Formula	Space group	Case	Method	Direction-independent on-site spring constant k of indium [eV/Å²]
zinc-blende GaSb	F-43m	In on Ga's site, neutral	r2SCAN	8.0